O interstitial (O_i) near the interface, m-ZrO2(001) on a-SiO2, 2.4 Å into the monoclinic ZrO2 from interface 1, bonded to 1 O at charge +2, bonded to 1 Si + 1 Zr at charge -2 by HSE06 (remark: one site in one model; a metastable level; the defect moves or rebonds away from this site; this method missed its lab check) -> Et − EV (+1/0, m-ZrO2) 1.07 eV, depth of the +1/0 charge transition level (CTL) below the CB edge of monoclinic ZrO2 4.14 eV, thermodynamic transition level ε(+1/0) relative to the valence band maximum of amorphous SiO2 1.60 eV, (+1/0) charge transition level below the CBM of amorphous SiO2 5.87 eV, Et − EV (0/-1, m-ZrO2) 2.49 eV, depth of the 0/-1 charge transition level (CTL) below the CB edge of monoclinic ZrO2 2.72 eV